Calculated properties

compound, symmetry, system, method, result
IrPdCuGa, F4̄3m, -, HSE06 hybrid DFT, electronic density of states near the Fermi level (within about 0.2 eV) 0.246 states/eV per atom; average Fermi velocity 7.755 10⁵ m/s; G_VRH 75.95 GPa; Young's modulus (Voigt–Reuss–Hill average) 203.0 GPa; C11 268.7 GPa; C12 176.2 GPa
Cu₃PSe₄ (copper selenophosphate), P4̄3m, -0.5% equibiaxial strain in (001), MGGAC, electronic density of states near the Fermi level (within about 0.2 eV) 0.264 states/eV per atom
RuNiSi₂, Cm, -, GGA-PBEsol, electronic density of states near the Fermi level (within about 0.2 eV) 0.298 states/eV per atom; average Fermi velocity 3.289 10⁵ m/s; G_VRH 103.7 GPa; Young's modulus (Voigt–Reuss–Hill average) 270.0 GPa; orientationally averaged unscreened plasma frequency 2.878 eV; orientationally averaged ρλ figure of merit 24.22 10⁻¹⁶ Ω m²
PbSi₃Ge₄, R3m, -0.75% equibiaxial strain in (0001), r2SCAN meta-GGA, electronic density of states near the Fermi level (within about 0.2 eV) 0.127 states/eV per atom; elastic strain energy 1.275 meV/atom; half-trace of the in-plane stress tensor (compression negative) -1.081 GPa
Hf₂NiAl₃, R3̄m, -, LDA (VWN), electronic density of states near the Fermi level (within about 0.2 eV) 0.902 states/eV per atom
hcp Ru, P63/mmc, "+3% uniaxial strain along [11-20], other dimensions held", GGA-PBEsol, electronic density of states near the Fermi level (within about 0.2 eV) 0.816 states/eV per atom; average Fermi velocity 6.387 10⁵ m/s; elastic strain energy 21.57 meV/atom; uniaxial normal stress (compression negative) 16.43 GPa
CuGePTe, R3m, -, WC, electronic density of states near the Fermi level (within about 0.2 eV) 0.318 states/eV per atom; average Fermi velocity 4.488 10⁵ m/s; G_VRH 12.17 GPa; Young's modulus (Voigt–Reuss–Hill average) 34.46 GPa; C11 78.26 GPa; C12 70.32 GPa
TaW₄Ti, Cmm2, -, vdW-DF, electronic density of states near the Fermi level (within about 0.2 eV) 0.864 states/eV per atom
Re₃N, P6̄m2, -, r2SCAN meta-GGA, electronic density of states near the Fermi level (within about 0.2 eV) 0.422 states/eV per atom; average Fermi velocity 6.321 10⁵ m/s
Ti₃Pd₅, P4/mmm, -, optB86b-vdW, electronic density of states near the Fermi level (within about 0.2 eV) 0.716 states/eV per atom
La₂AgGa₃, P3m1, -, GGA-PBEsol, electronic density of states near the Fermi level (within about 0.2 eV) 0.304 states/eV per atom; G_VRH 36.66 GPa; Young's modulus (Voigt–Reuss–Hill average) 93.29 GPa; C11 125.9 GPa; C12 57.30 GPa; C13 49.34 GPa
L12 PtNi₃, -, -, r2SCAN+rVV10, electronic density of states near the Fermi level (within about 0.2 eV) 1.216 states/eV per atom; average Fermi velocity 3.019 10⁵ m/s; spin polarization near EF -74.56 %; maximum spin magnetic moment on a single atom 0.874 μB